Simulation summary

GeLaP2 [No. 127] by r2SCAN+rVV10 => density 5.49 g cm⁻³, E_compound − E_competing phases 351 meV/atom, cohesive energy 4.46 eV per atom, density of states at the Fermi level 0.52 per eV per atom
VPd6Ag [Fm-3m] by DFT (r2SCAN) => density 10.96 g cm⁻³, E_compound − E_competing phases 67 meV/atom, cohesive energy 4.14 eV per atom, density of states at the Fermi level 1.07 per eV per atom
Sc3NiC4 [Immm] by DFT (r2SCAN) => density 4.52 g cm⁻³, E_compound − E_competing phases -11 meV/atom, cohesive energy 6.43 eV per atom, density of states at the Fermi level 0.21 per eV per atom
CSTi2 [No. 194] by DFT (r2SCAN) => density 4.66 g cm⁻³, E_compound − E_competing phases -55 meV/atom, cohesive energy 6.41 eV per atom, density of states at the Fermi level 0.24 per eV per atom [lab value: density = 4.62 g/cm³ (theoretical density from lattice parameters)]